DFT results

* tetragonal BiBrO: r2SCANh enthalpy of formation -1.22 eV atom⁻¹ [experiment: formation enthalpy = -297 kJ/mol]
* CsLiBeO2 (space group Pbcm): r2SCAN+rVV10 enthalpy of formation -2.17 eV atom⁻¹
* O₆P₂Ti (space group R3̄): r2SCAN+rVV10 enthalpy of formation -2.62 eV atom⁻¹
* NaNi₄P₃ (space group P4/mmm): DFT-r2SCAN enthalpy of formation -0.56 eV atom⁻¹
* Br₂InTl (space group Pmma): DFT-r2SCAN enthalpy of formation -0.86 eV atom⁻¹
* Cl₂Co₂O (space group I4̄m2): r2SCAN+rVV10 enthalpy of formation -1.04 eV atom⁻¹
* trigonal Mg₃Sb₂: DFT-PBE enthalpy of formation -0.38 eV atom⁻¹ [experiment: formation enthalpy = -300.1 kJ/mol, or -0.6221 eV/atom]
* LiCuS (space group F-43m): DFT-r2SCAN enthalpy of formation -0.84 eV atom⁻¹
* U2Ir3Zn14 (space group R-3m): DFT-PBE enthalpy of formation -0.14 eV atom⁻¹
* CsLaOs2O7 (space group P4/mmm): DFT-r2SCAN enthalpy of formation -1.84 eV atom⁻¹
* RbPb2Br5 (space group I4/mcm): HSEsol enthalpy of formation -1.24 eV atom⁻¹
* CsRb2As (space group P-3m1): r2SCAN+rVV10 enthalpy of formation -0.44 eV atom⁻¹
* As3PTe2S3 (space group P21/m): r2SCAN+D4 enthalpy of formation -0.03 eV atom⁻¹
* SSb₂Se₂ (space group P2₁/m): r2SCAN+rVV10 enthalpy of formation -0.29 eV atom⁻¹
* HTi₂ (space group Pn3̄m): DFT-r2SCAN enthalpy of formation -0.23 eV atom⁻¹
* Ni₃S₂Sn₂ (space group I2₁3): DFT-r2SCAN enthalpy of formation -0.36 eV atom⁻¹